Calculated properties

crystal, system, theory, remark, result
ferroelectric orthorhombic HfO2, "N substitutional on O adjacent to a N substitutional on O, charge +3, spin 1/2, on the O site with 3 Hf at a mean 2.10 Å and the O site with 4 Hf at a mean 2.18 Å, about C1 symmetry, nucleus: O with 3 Hf at 2.02 to 2.10 Å, 2.87 Å from the atom with the most spin", r²SCAN on HSE06 geometries, "the electron may be partly the host's own; the sign means little, as η is near 1", quadrupole coupling eQVzz/h of ¹⁷O 0.97 MHz
m-ZrO2, "Si substitutional on Zr adjacent to the O self-interstitial, charge +1, spin 1/2, about C1 symmetry, nucleus: O with 1 O at 1.32 Å, 1 Si at 1.85 Å and 1 Zr at 2.71 Å, part of the defect and with the most spin", PBEsol on HSE06 geometries, "the sign means little, as η is near 1", quadrupole coupling eQVzz/h of ¹⁷O 10.6 MHz
theta-Al2O3, "F substitutional on O adjacent to a Ga substitutional on Al, charge 0, spin 1/2, on the Al site with 4 O at a mean 1.77 Å and the O site with 3 Al at a mean 1.83 Å, about Cs symmetry, nucleus: O with 3 Al at 1.76 to 1.88 Å, 3.19 Å from the atom with the most spin, mean of 2 alike", r²SCAN on HSE06 geometries, this charge is never the stable one, quadrupole coupling eQVzz/h of ¹⁷O 2.99 MHz; net spin on the atom (in its Voronoi cell) 0.026 electrons